{"formula": "MoNi3", "sg": "Pmmn", "case": "start: PBEsol", "xc": "G0W0 from PBEsol", "lifetime of electrons at 2 eV by G0W0 from PBEsol [fs]": 4.2, "inelastic mean free path of electrons at 2 eV by G0W0 from PBEsol [nm]": 1.9, "lifetime of holes at 2 eV by G0W0 from PBEsol [fs]": 3.6, "inelastic mean free path of holes at 2 eV by G0W0 from PBEsol [nm]": 0.6, "inelastic mean free path of electrons at 5 eV by G0W0 from PBEsol [nm]": 1.3}
{"formula": "Zr5Sn3N(21-32) slab", "sg": "P63/mcm", "xc": "r²SCAN", "work function [eV]": 3.64}
{"formula": "Ti3TaCo8(01-18) slab", "sg": "R3m", "xc": "r²SCAN", "surface energy [J/m²]": 2.63}
{"formula": "CuPdSbS3", "sg": "P212121", "xc": "HSE06", "calculated band gap [eV]": 1.27}
{"formula": "Ba2MgH6", "sg": "P-3m1", "case": "temperature: 300", "xc": "HSE06", "lattice thermal conductivity in its best direction at 300 K by the Boltzmann equation in HSE06 [W/(m K)]": 5.61, "mean lattice thermal conductivity with one isotope of each element at 300 K by the Boltzmann equation in HSE06 [W/(m K)]": 4.99, "share of the heat-carrying phonons' scattering that is by four-phonon collisions at 300 K by the Boltzmann equation in HSE06 [%]": 4.9, "free path beyond which half of the heat is carried at 300 K by the Boltzmann equation in HSE06 [nm]": 47.2, "lattice thermal conductivity along a at 300 K by the Boltzmann equation in HSE06 [W/(m K)]": 4.59, "lattice thermal conductivity along b at 300 K by the Boltzmann equation in HSE06 [W/(m K)]": 4.59}
{"formula": "Zr3Al3C", "sg": "Fd-3m", "xc": "r²SCAN", "resistivity at 300 K of a square wire 8 nm wide in r2SCAN, with any correction for spin-orbit coupling [μΩ cm]": 190.1, "Drude lifetime of the electrons at 300 K in r2SCAN, with any correction for spin-orbit coupling [fs]": 6.5, "phonon-limited resistivity at 77 K by Ziman's formula [μΩ cm]": 20.33, "plasma energy in r2SCAN, with any correction for spin-orbit coupling [eV]": 2.16, "rise of the phonon-limited resistivity with temperature at 300 K in r2SCAN, with any correction for spin-orbit coupling [% per K]": 0.387, "ratio of the highest to the lowest resistivity by direction in r2SCAN, with any correction for spin-orbit coupling": 1.00}
{"formula": "Ge3SbTe6", "sg": "P21/m", "case": "(10-2) surface", "xc": "r²SCAN+rVV10", "remark": "perhaps lowered by a distortion", "surface energy [J/m²]": 0.24}
{"formula": "Nb5Se4", "sg": "I4/m", "xc": "r²SCAN+rVV10", "volume [Å³ per atom]": 18.7}
{"formula": "BaMn2Ge2", "sg": "I4/mmm", "xc": "r²SCAN", "formation energy [eV per atom]": -0.49}
{"formula": "pyrochlore praseodymium stannate", "xc": "r²SCAN", "volume [Å³ per atom]": 13.8}
{"formula": "Mg5Cd6(021) slab", "sg": "Cmmm", "xc": "r²SCAN", "surface energy [J/m²]": 0.63}
{"formula": "MgTi5N6", "sg": "C2/m", "xc": "r²SCAN", "volume [Å³ per atom]": 9.5}
{"formula": "Hg2Sn2Sb3As", "sg": "C2", "xc": "r²SCAN+rVV10", "shear modulus [GPa]": 20, "Young's modulus [GPa]": 54}
{"formula": "ThNiAg", "sg": "Cmcm", "xc": "r²SCAN", "net magnetic moment [μB per atom]": 0.00}
{"formula": "Sc3Hf2N4", "sg": "C2/m", "xc": "the Boltzmann equation for a metal (r²SCAN, scaled by Ziman's formula, with PBEsol's spin-orbit correction)", "phonon-limited resistivity at 77 K by Ziman's formula in r2SCAN, with any correction for spin-orbit coupling [μΩ cm]": 4.80}
{"formula": "ErBiO3", "sg": "R3c", "xc": "r²SCANh", "electronic permittivity": 4.57, "lowest optical vibration at Γ [cm⁻¹]": 75, "highest vibration at Γ, with the longitudinal shift [cm⁻¹]": 645}